DFT results

Ga adatom on a free-standing 1H-MoS2 monolayer with two neighbouring V_S2 column vacancies, top and bottom S missing in each, where it lands, in a periodic sheet of 77 atoms by HSE06+rVV10 on r2SCAN+rVV10 geometries => HOMO energy referenced to vacuum at the atom-bearing face -5.94 eV, E_LUMO − E_vac (atom side) -4.76 eV
Pt single atom + V_Se(top) in free-standing 1H-WSe2 monolayer, where it lands from above, in a periodic sheet of 80 atoms by r2SCAN+rVV10 => HOMO energy referenced to vacuum at the atom-bearing face -5.26 eV, E_LUMO − E_vac (atom side) -3.81 eV
one Rh atom on free-standing monolayer 1T-HfSe2 with one Se vacancy in the upper face, where it lands from above, in a periodic sheet of 47 atoms by r2SCAN+rVV10 (remark: the spin state depends on the k-mesh) => HOMO energy referenced to vacuum at the atom-bearing face -5.88 eV, E_LUMO − E_vac (atom side) -5.85 eV
one Ir atom on free-standing monolayer 1H-MoS2 with Nb in place of one Mo, where it lands, in a periodic sheet of 81 atoms by HSE06+rVV10 on r2SCAN+rVV10 geometries => HOMO energy referenced to vacuum at the atom-bearing face -5.95 eV, E_LUMO − E_vac (atom side) -4.63 eV
one lead atom on an unsupported, defect-free monolayer of 1T-ZrS2, where it lands, in a periodic sheet of 48 atoms by HSE06+rVV10 on r2SCAN+rVV10 geometries (remark: the spin state depends on the k-mesh) => HOMO energy referenced to vacuum at the atom-bearing face -4.65 eV, E_LUMO − E_vac (atom side) -4.38 eV
one Ca atom on suspended single-layer 1H-WSe2 with two vertically aligned Se vacancies, one per face, where it lands, in a periodic sheet of 79 atoms by r2SCAN+rVV10 => HOMO energy referenced to vacuum at the atom-bearing face -4.19 eV, E_LUMO − E_vac (atom side) -3.39 eV
one Rh adatom on free-standing monolayer 1H-MoS2 with a 21.8° pentagon-heptagon tilt boundary containing Mo-Mo bonds, where it lands, in a periodic sheet of 120 atoms by HSE06+rVV10 on r2SCAN+rVV10 geometries (remark: the cell has a second, opposite boundary; the spin state depends on the k-mesh) => HOMO energy referenced to vacuum at the atom-bearing face -5.77 eV, E_LUMO − E_vac (atom side) -5.13 eV
Sn single atom + V_Se(top) in free-standing 1H-WSe2 monolayer, where it lands from above, in a periodic sheet of 80 atoms by HSE06+rVV10 on r2SCAN+rVV10 geometries => HOMO energy referenced to vacuum at the atom-bearing face -5.35 eV, E_LUMO − E_vac (atom side) -4.39 eV
one Ru atom on unsupported monolayer hexagonal BN containing a Stone-Wales defect, where it lands from above, in a periodic sheet of 72 atoms by r2SCAN+rVV10 (remark: the atom heals the defect) => HOMO energy referenced to vacuum at the atom-bearing face -4.10 eV, E_LUMO − E_vac (atom side) -2.73 eV
one V adatom on free-standing monolayer 1H-MoS2 with a 21.8° pentagon-heptagon tilt boundary containing Mo-Mo bonds, where it lands, in a periodic sheet of 120 atoms by HSE06+rVV10 on r2SCAN+rVV10 geometries (remark: the cell has a second, opposite boundary) => HOMO energy referenced to vacuum at the atom-bearing face -5.74 eV, E_LUMO − E_vac (atom side) -5.00 eV
one In atom on free-standing monolayer 1H-MoSe2 with two neighbouring empty Se columns, where it lands, in a periodic sheet of 77 atoms by r2SCAN+rVV10 => HOMO energy referenced to vacuum at the atom-bearing face -5.02 eV, E_LUMO − E_vac (atom side) -4.57 eV
single K atom on unsupported 1H-phase WSe2 monolayer with a W vacancy and three of the Se atoms bonded to it also missing, cut from the upper face, where it lands from above, in a periodic sheet of 77 atoms by r2SCAN+rVV10 => HOMO energy referenced to vacuum at the atom-bearing face -4.30 eV, E_LUMO − E_vac (atom side) -3.89 eV
single Al atom on free-standing monolayer 1H-MoS2 with a single Mo vacancy, where it lands, in a periodic sheet of 80 atoms by HSE06+rVV10 on r2SCAN+rVV10 geometries => HOMO energy referenced to vacuum at the atom-bearing face -6.32 eV, E_LUMO − E_vac (atom side) -5.26 eV
single Li adatom on a free-standing h-BN monolayer containing a single B vacancy, where it lands, in a periodic sheet of 71 atoms by HSE06+rVV10 on r2SCAN+rVV10 geometries => HOMO energy referenced to vacuum at the atom-bearing face -6.10 eV, E_LUMO − E_vac (atom side) -3.83 eV
single Ag atom on suspended pristine single-layer 1H-WSe2, 6% biaxial tension applied, where it lands, in a periodic sheet of 81 atoms by r2SCAN+rVV10 (remark: the spin state depends on the k-mesh) => HOMO energy referenced to vacuum at the atom-bearing face -4.38 eV, E_LUMO − E_vac (atom side) -4.27 eV
one Cd atom on free-standing monolayer 1H-WS2 with one W vacancy, where it lands, in a periodic sheet of 80 atoms by HSE06+rVV10 on r2SCAN+rVV10 geometries => HOMO energy referenced to vacuum at the atom-bearing face -5.71 eV, E_LUMO − E_vac (atom side) -5.17 eV